Computed values

Ca_i in amorphous Si3N4, charge +2, mean over cells' lowest sites
functional: DFT-r2SCAN
remark: this method missed its lab check; a learned potential made the glass; the guest binds to a flaw of the glass in some cells
distance from Ca to its nearest neighbor: 2.25 Å

Ca_i in a-C:H with 36 at.% H, charge +1, mean over cells' lowest sites
functional: DFT-r2SCAN
remark: this method missed its lab check; the glass is a bond-switching model; charge or spin leaves the guest in some cells
distance from Ca to its nearest neighbor: 2.19 Å

extra calcium atom in CH2-bridged organosilicate glass (SiCOH) with a CH2 bridge fraction of 0.25, charge 0, mean over cells' lowest sites
functional: DFT-r2SCAN
remark: this method missed its lab check; the glass is a bond-switching model
distance from Ca to its nearest neighbor: 2.17 Å

interstitial Ca impurity in hydrogenated silicon carbonitride dielectric (amorphous SiCN:H, [H] = 39 at.%), charge +1, mean over cells' lowest sites
functional: DFT-r2SCAN
remark: this method missed its lab check; the glass is a bond-switching model; charge or spin leaves the guest in some cells
distance from Ca to its nearest neighbor: 2.32 Å

an extra Ca atom in amorphous Si4O5N2, charge +2, mean over cells' lowest sites
functional: DFT-r2SCAN
remark: this method missed its lab check; a learned potential made the glass
distance from Ca to its nearest neighbor: 2.31 Å

an extra Ca atom in fluorosilicate glass (SiOF) with 7% F, charge +1, mean over cells' lowest sites
functional: DFT-r2SCAN
remark: this method missed its lab check; the glass is a bond-switching model; charge or spin leaves the guest in some cells
distance from Ca to its nearest neighbor: 2.34 Å